{"compound": "CdMg4ZnTe6", "space_group": "Cm", "method": "SevenNet-l3i5+D3(BJ) (machine-learned potential)", "bulk modulus B_0 [GPa]": 40}
{"compound": "ordered Cs0.25K0.75Au", "space_group": "Im-3m", "method": "PET-OMAD-S+D3(BJ) (machine-learned potential)", "bulk modulus B_0 [GPa]": 23}
{"compound": "ordered Sr3As0.5P1.5", "space_group": "Cm", "method": "PET-OMAD-S (machine-learned potential)", "bulk modulus B_0 [GPa]": 35}
{"compound": "CuNiAl12", "space_group": "R-3", "method": "EAM (force field)", "bulk modulus B_0 [GPa]": 91}
{"compound": "Ti2Mo2CN", "space_group": "Imm2", "method": "PET-MAD-S 1.6 (machine-learned potential)", "bulk modulus B_0 [GPa]": 213}
{"compound": "antiperovskite Ba3SnO", "method": "r2SCAN", "bulk modulus B_0 [GPa]": 41}
{"compound": "FeTa2O6", "space_group": "C2/m", "method": "PBEsol", "bulk modulus B_0 [GPa]": 121}
{"compound": "HfNb7C6Si2", "space_group": "P3m1", "method": "PBEsol", "bulk modulus B_0 [GPa]": 249}
{"compound": "VCr5W2", "space_group": "C2", "method": "SevenNet-l3i5 (machine-learned potential)", "bulk modulus B_0 [GPa]": 252}
{"compound": "Hf5ZrVSb2", "space_group": "Amm2", "method": "PBEsol", "bulk modulus B_0 [GPa]": 120}
{"compound": "Co2Cu5", "space_group": "Immm", "method": "PET-OMat-S (machine-learned potential)", "bulk modulus B_0 [GPa]": 156}
{"compound": "ordered Ba0.5Ca0.5As", "space_group": "P-6m2", "method": "PBEsol", "bulk modulus B_0 [GPa]": 43}
{"compound": "In3Bi3Te2Se4", "space_group": "P1", "method": "PBEsol", "bulk modulus B_0 [GPa]": 30}
{"compound": "hexagonal NiTe", "method": "PBEsol", "bulk modulus B_0 [GPa]": 119, "expt.": "bulk modulus 103 GPa"}
{"compound": "Fe2Pt2Cu3Ni3", "space_group": "Pm", "method": "MACE-MPA-0 (machine-learned potential)", "bulk modulus B_0 [GPa]": 171}
{"compound": "NbNi2Te2Se", "space_group": "P2_1/m", "method": "rVV10", "bulk modulus B_0 [GPa]": 40}